Simulation summary

Within SOGGA, ZrAgAl (space group P-6m2) (+0.75% uniaxial strain along [0001]) is found to have a lowest q = 0 optical phonon frequency ν_opt (minus sign if imaginary) of 109.0 cm⁻¹.
Ge₄C (space group R3m) (+2% biaxial strain in the (0001) plane) was studied in PBEsol, where its volume equals 18.9 Å³ per atom.
strontium platinum selenide (SrPtSe₆) (space group P-1) was studied in PBEsol, where its CBM effective mass equals 0.33 m_0.
intermetallic TiTaAu (space group P4/nmm) was studied in rev-vdW-DF2, where its formation enthalpy equals -0.31 eV per atom.
Within r2SCAN, Li2PbI4 (space group C2/m) is found to have a lowest q = 0 optical phonon frequency ν_opt (minus sign if imaginary) of 27.57 cm⁻¹, a direction-averaged optical dielectric constant of 4.134 and a polarization-averaged long-wavelength refractive index of 2.033.
Within PET-OMat-S (machine-learned potential), Pb₃Ge₂Si (space group P3m1) is found to have a formation enthalpy of 0.32 eV per atom.
ZrGeO₄ (space group Cmmm) (+0.75% biaxial strain in the (001) plane) was studied in SG4, where its energy difference ΔE with respect to the unstrained lattice equals 1.213 meV per atom and its ⟨σ_∥⟩ (tension positive) equals 2.668 GPa.
Within PBEsol, lanthanum yttrium oxide (La₅YO₉) (space group P31m) is found to have a Debye temperature from elastic constants of 344.1 K.
Within r2SCAN, Sc₂SbBi (space group P6₃/mmc) (at 1.5 GPa) is found to have a volume of 25.9 Å³ per atom.
LuZrZnCd (space group I4/mmm) was studied in HSE06, where its calculated energy band gap equals 0.00 eV.
Pb₄ZnS₄Se (space group R3m) was studied in HSE06, where its formation enthalpy equals -0.55 eV per atom.
Within r2SCAN, K₂H₂IBr₃ (space group P3m1) is found to have a volume of 38.7 Å³ per atom.